Computed values

| Compound | Symmetry | Functional | Remark | Magnetic moment [μB per atom] |
|---|---|---|---|---|
| cubic AlRhV6 | No. 200 | r2SCAN | - | 0.00 |
| BaZn3O4 | P2/c | r²SCAN+rVV10 | - | 0.00 |
| orthorhombic SrZnO2 (strontium zinc oxide) | No. 62 | r²SCANh | - | 0.00 |
| AgCuZrTe3 | C2/m | r²SCAN+rVV10 | - | 0.00 |
| monoclinic Be19MgS20 | No. 9 | r2SCAN | - | 0.00 |
| rhombohedral Mg2AsBr | No. 166 | r2SCAN | - | 0.00 |
| hexagonal VS (vanadium monosulfide) | No. 194 | r2SCAN | - | 0.00 |
| hexagonal GaBeTi | No. 194 | r2SCAN | - | 0.00 |
| NdYGaAlO6 | P-1 | r2SCAN | 4f moments left out | 0.00 |
| monoclinic Ca3GeSe3S | No. 4 | r²SCAN+rVV10 | - | 0.00 |
| hexagonal W6CuN9 | No. 189 | r2SCAN | - | 0.00 |
| orthorhombic Ni4CrW3B4 | No. 31 | r2SCAN | the magnetic order is undecided | 0.00 |